DFT results

Na2CdSnS4 (space group I-4, tetragonal), +3.38% shear deformation between [110] and [001]; HISS; computed lowest direct band-gap energy E_dir 3.482 eV
Ga2AlN2P (space group Imm2, orthorhombic), under biaxial strain of +1.5% in the (100) plane, other dimensions fixed; HSE06; avg. NN distance rNN 2.010 Å; shortest Ga–X distance (X in the first shell) 1.987 Å; first-shell Ga bond distance (max.) 2.036 Å
Cs2TeO4 (space group I4/mmm, tetragonal); LDA (remark: doubtful: it includes the strain energy of another functional's geometry); ΔHf -1.7 eV atom⁻¹
Fe2Rh (space group Fd-3m, cubic); PBEsol; ΔHf 0.0 eV atom⁻¹